Simulation summary

Within r2SCAN+rVV10, a Ge dangling bond (backed by two Ge and one O) near the interface of HfO2 on Ge(001) (0.4 Å into the Ge from interface 2, the lower (001) face of Ge against HfO2, total charge 0, reaction: Ge-H + H2O → Ge-OH + H2) (remark: one path at one site in one model; an end point may not be fully relaxed; may include a change elsewhere in the stack; more than one step, with one saddle converged; not checked against measurements) is found to have a saddle-point energy measured from the neutral passivated site and a gas-phase H2O molecule at infinite separation of -0.12 eV.
Within r2SCAN ΔSCF, Al on Si's site next to F on C's site in 4H-SiC (P63mc) (4H polytype, charge 0, on the C site with 4 Si at 1.89 Å and the Si site with 4 C at 1.89 to 1.90 Å, atom: C with 3 Si at 1.85 to 1.86 Å and 1 Al at 1.93 Å, 1.9 Å from the defect) (remark: such values missed their lab check) is found to have a C 1s binding energy shift with respect to the corresponding site in the pristine bulk of -0.62 eV, a C 1s core-level shift with respect to the site-averaged pristine bulk value of -0.59 eV, a C 1s initial-state CLS vs. the equivalent site in defect-free bulk of -0.67 eV and a final-state term of the C 1s CLS (referenced to the equivalent site in the defect-free bulk) of 0.05 eV.
Within RPBE//rev-vdW-DF2, the reaction cyclo[C(CH2CH3)CH2CH2CHCH]* → EtCpH* + H* on Ir(100) (EtCpH: 1-ethylcyclopentadiene) (remark: not checked against measurements) is found to have an energy change of the surface reaction, each species adsorbed on its own of -0.73 eV.
Within r2SCAN+rVV10, one Kr atom in glassy Al3O3N (in the limiting constriction of one cell, whose centre lies 2 Å from the nearest atom of the undistorted network, shortest contact 2.44 Å for Kr···Al) (remark: not checked against measurements; a learned potential made the glass; bonds of the glass change; what the saddle joins is unconfirmed; the top is approximate, as no saddle converged) is found to have a permeation activation energy EP (maximum along the most favorable pathway through the glass, measured from the free gas) of 6.05 eV, a migration energy Em (deepest site to the peak of the lowest-barrier path across the glass) of 3.83 eV and a zero-point energy (ZPE) correction to the energy barrier for permeation of 0.03 eV.
Within r2SCAN+rVV10, the band of the symmetric Si-C stretch of CH3 bonded to Ru and Si (one mode per cell) at the reacting site before the step Cl* + SiMe3* → SiMe3Cl (earlier: SiMe3Cl dissociates at its bond to Cl) on Ru(0001) with no preadsorbed species (slab model with a cell area of 1.0 nm²) is found to have a mean length of the bonds involved in the stretch of 1.923 Å and a Cartesian IFC between the bonded atoms in the bond direction of 9.4 eV/Å².
Within r2SCAN on PBEsol geometries, randomly placed I atoms on W sites in W (Im-3m) (3.0 per 100 lattice sites) is found to have a N(EF) of 0.43 states/(eV atom).
Within transition-state theory on ωB97M-V//r2SCAN+rVV10, the reaction O-H* + AlCl3 → O-AlCl2* + HCl (first ligand exchange) on β-Ga2O3(010), hydroxylated, terminal OH 5.8 nm⁻², bridging OH 5.8 nm⁻² (1.37 nm² simulation cell) (remark: r2SCAN+rVV10 missed its lab check on barriers; a lower path may exist; the products lie above the transition state; the saddle may be that of another motion) is found to have a log10(k/s⁻¹) from an intermediate at 100 °C of -0.3, a log10(k/s⁻¹) from an intermediate at 200 °C of 2.7, a log10(k/s⁻¹) from an intermediate at 300 °C of 4.7 and a log10(k/s⁻¹) from an intermediate at 400 °C of 6.1.
Within RPBE//rev-vdW-DF2, MoSi2(s) formation via MoI4(g) + 4 SiH4(g) → MoSi2(s) + 2 SiI2(g) + 8 H2(g) (remark: this method missed its lab check, putting depositions too far uphill) is found to have a reaction energy (electronic) of -0.33 eV, a free energy of reaction, ΔGr, at 200 °C and a partial pressure of 1 bar for each gas of -3.29 eV, a free energy of reaction, ΔGr, at 300 °C and a partial pressure of 1 bar for each gas of -3.84 eV and a free energy of reaction, ΔGr, at 400 °C and a partial pressure of 1 bar for each gas of -4.41 eV.